Simulation summary

- monoclinic TaWMoAs₃ (space group Pm): r2SCAN N(E) within ~0.4 eV of E_F 0.436 states/eV per atom
- trigonal ordered Sn₀.₂₅Si₀.₂₅Ge₀.₅ (space group P3m1): PBE N(E) within ~0.4 eV of E_F 0.118 states/eV per atom
- hexagonal SrAg₅ (space group P6/mmm), K_{Sr} defect, doped with 25% potassium: r2SCAN+rVV10 N(E) within ~0.4 eV of E_F 0.323 states/eV per atom
- monoclinic Pt₃PdGeSi₃ (space group Pm), Al_{Si} defect (next to 2 Pd, 4 Pt and 2 Si), doped with 16.7% aluminum: LDA N(E) within ~0.4 eV of E_F 0.253 states/eV per atom
- tetragonal LaRuSi (space group P4/nmm), Ge_{Si} defect, substituted fraction x = 1/8: PBE N(E) within ~0.4 eV of E_F 0.701 states/eV per atom
- hexagonal ordered Ta₀.₂Nb₀.₈N (space group P6̄m2), C_{N} defect (site 3 of 3), doped with 20% carbon: LDA N(E) within ~0.4 eV of E_F 0.323 states/eV per atom
- hexagonal BaPtSb (space group P6̄m2): PBE (remark: doubtful) N(E) within ~0.4 eV of E_F 0.586 states/eV per atom
- trigonal TiMoS₃Se (space group P3m1): LDA (remark: doubtful) N(E) within ~0.4 eV of E_F 0.270 states/eV per atom
- hexagonal SbVS₄ (space group P6̄m2), Pb_{Sb} defect, substituted fraction x = 1/4: vdW-DF-cx N(E) within ~0.4 eV of E_F 0.595 states/eV per atom, spin polarization ratio near the Fermi energy -9.40 %, maximum site-projected spin moment 0.426 μB
- tetragonal RbWN₂F (space group P4/mmm), C_{N} defect, doped with 25% carbon: r2SCAN N(E) within ~0.4 eV of E_F 0.294 states/eV per atom
- trigonal PbGe₁₁ (space group P3m1): PBEsol (remark: doubtful) N(E) within ~0.4 eV of E_F 0.123 states/eV per atom
- orthorhombic GdCo₃Ni₂ (space group Cmmm): PBEsol (remark: not the ground state) N(E) within ~0.4 eV of E_F 1.367 states/eV per atom, spin polarization ratio near the Fermi energy -59.06 %, maximum site-projected spin moment 6.802 μB
- tetragonal Si₃C (space group P4̄m2), (001) biaxial strain, ε_∥ = +1.2%: GFN1-xTB (tight binding) N(E) within ~0.4 eV of E_F 0.179 states/eV per atom
- orthorhombic ordered Sn₀.₂₅Ge₀.₇₅ (space group Pmn2₁), B_{Ge} defect (next to 4 Ge), doped with 16.7% boron: LDA N(E) within ~0.4 eV of E_F 0.213 states/eV per atom
- trigonal PtSeTe (space group P3m1): PBEsol (remark: doubtful) N(E) within ~0.4 eV of E_F 0.334 states/eV per atom
- TaMnRuAl (space group F-43m): BLYP (remark: doubtful) N(E) within ~0.4 eV of E_F 0.779 states/eV per atom, spin polarization ratio near the Fermi energy -54.99 %
- rhombohedral AuAg (space group R3̄m), Zn_{Au} defect, doped with 25% zinc: LDA N(E) within ~0.4 eV of E_F 0.299 states/eV per atom
- TaNbC2 (space group P-6m2): PBE N(E) within ~0.4 eV of E_F 0.735 states/eV per atom
- cubic HfN (space group Fm3̄m): TPSS N(E) within ~0.4 eV of E_F 0.278 states/eV per atom
- rhombohedral Al₄HfZrC₅ (space group R3m), v_{Al}× defect (site 2 of 4), supercell of 33 atoms: PBE N(E) within ~0.4 eV of E_F 0.271 states/eV per atom
- L12 PtNi3 (space group Pm-3m), Zn substituting for Pt, 1 in 8: PBE N(E) within ~0.4 eV of E_F 1.501 states/eV per atom, spin polarization ratio near the Fermi energy -52.51 %, cell spin magnetic moment 16.9 μB, maximum site-projected spin moment 0.634 μB
- triclinic ordered Si₁.₅Sn₀.₅C (space group P1): r2SCAN N(E) within ~0.4 eV of E_F 0.085 states/eV per atom
- Sc2Ta2GaAs (space group F222), neutral As vacancy, 36-atom cell: PBE N(E) within ~0.4 eV of E_F 0.581 states/eV per atom
- tetragonal Nb₂VCN₂ (space group I4/mmm), Va_{C}× defect, supercell of 30 atoms: LDA (VWN) N(E) within ~0.4 eV of E_F 0.434 states/eV per atom
- tetragonal RbLaRu₂O₆ (space group P4/mmm), v_{O}× defect (site 1 of 3), supercell of 30 atoms: r2SCAN N(E) within ~0.4 eV of E_F 0.392 states/eV per atom, spin polarization ratio near the Fermi energy -42.63 %
- tetragonal ThRhSi₃ (space group I4mm): optB88-vdW N(E) within ~0.4 eV of E_F 0.374 states/eV per atom
- Rb4VS4 (space group P-43m), neutral S interstitial, 36-atom cell: PBEsol N(E) within ~0.4 eV of E_F 0.286 states/eV per atom, spin polarization ratio near the Fermi energy 61.79 %, cell spin magnetic moment 1.833 μB, maximum site-projected spin moment 0.854 μB
- tetragonal LiCd (space group P4/mmm): LDA N(E) within ~0.4 eV of E_F 0.285 states/eV per atom
- Th2Ga (space group I4/mcm), neutral Ga vacancy, 24-atom cell: r2SCAN+D3(BJ)-ATM+SOC N(E) within ~0.4 eV of E_F 0.980 states/eV per atom
- rhombohedral HfTaC₂ (space group R3̄m), v_{C}× defect (next to 6 Hf), supercell of 32 atoms: PBEsol N(E) within ~0.4 eV of E_F 0.272 states/eV per atom
- hexagonal Mg₁₀CdPb (space group P6̄2m): LDA N(E) within ~0.4 eV of E_F 0.380 states/eV per atom
- rocksalt ZrC (space group Fm3̄m): LDA (VWN) N(E) within ~0.4 eV of E_F 0.167 states/eV per atom